DFT results

## Ir5Pt (P4/mmm), (101) surface, 10.6 Å film
HISS results
theoretical band gap: 0.0 eV